Computed values

Calculations on a single Ti adatom on Cu(111) under 1.5% of biaxial tension with RPBE (remark: the same calculation in r2SCAN+rVV10 missed its lab check on metal adatoms) yield an adatom adsorption energy E_ads (gas-phase atom as zero, negative if bound) of -2.930 eV.
Calculations on a single Mo adatom on Ru(0001) with Ta in a quarter of its top layer with GGA-PBEsol (remark: the same calculation in r2SCAN+rVV10 missed its lab check on metal adatoms; the added element's arrangement is assumed) yield an adatom adsorption energy E_ads (gas-phase atom as zero, negative if bound) of -6.558 eV.